PW91 predicts that a neutral Ga-on-As antisite (site 4 of 4) in As4Ga3In3Sb2 (space group P1) (24-atom supercell, referenced to the pure elements) (remark: doubtful: it includes the strain energy of another functional's geometry) has a formation energy of 1.66 eV.
PBEsol predicts that the (110) surface of chalcopyrite NaPN2 (space group I-42d) (10.5 Å film) has an electron affinity (EA) of 2.28 eV.
PBE predicts that NbVO5 (space group Pmc21) has a computed electronic band gap of 1.47 eV.
PET-MAD-S 1.6 (machine-learned potential) predicts that a neutral B interstitial in B4Mo (space group Immm) (in the molybdenum-rich limit, using a cell of 25 atoms) has a formation energy of 1.69 eV.
PBE gives a neutral vacancy on the Ru sublattice (site 2 of 2) in ordered W0.5Mo0.5Ru3 (space group P-6m2) (periodic cell with 24 atoms) a mean radial shift ⟨Δr⟩ of the defect's first neighbours (negative if inward) of -0.013 Å and a maximum atomic displacement in the host lattice of 0.051 Å.
PBEsol predicts that alpha-CTa2 (space group P-3m1) has a DOS within ~0.2 eV of EF of 0.232 states/eV per atom and a Fermi-surface average of vF of 4.399 10⁵ m/s.
SevenNet-0 (machine-learned potential) gives CHf2N2Zr (010) (space group Imm2) (9.1 Å thin film) a specific surface energy of 1.31 J/m^2.
PBE gives the (001) surface of Ru2GeSi (space group P21) (4.8 Å film) (remark: doubtful: it includes the strain energy of another functional's geometry) a specific surface energy of 1.94 J/m^2.